compound	system	theory	remark	minimum E_form over sites (q = -1, hydroxyl next to 2 trapped electrons) [eV]
hydrogen interstitial defect in amorphous In-Sn-Zn oxide of metal composition In:Sn:Zn = 1:1:1	150-atom sample no. 4, Fermi level at the conduction band minimum, against ½H2	r2SCAN	a learned potential made the glass; not checked against measurements; the trap may ionise in a larger cell	0.48